First-principles data

Within r²SCAN+rVV10, a shorted BaTiO3-based FeCAP (P4mm phase, (001) orientation) with Rh(001) electrodes (16 cation planes thick, ending in TiO2 below and BaO above, fcc Rh strained to fit the film, abrupt single-domain model, polarized toward the top interface, reached by spontaneous reversal from the opposite polarity, at the interface that the polarization points away from) (remark: not checked against measurements) is found to have a surface density of contacts between the film's O and the electrode's Rh of 12.7 per nm², a d_min(O_film–Rh_electrode) of 2.04 Å, an avg. contact length, film O to electrode Rh of 2.04 Å, a surface density of contacts between the film's Ti and the electrode's Rh of 25.4 per nm², a d_min(Ti_film–Rh_electrode) of 2.90 Å and an avg. contact length, film Ti to electrode Rh of 2.90 Å.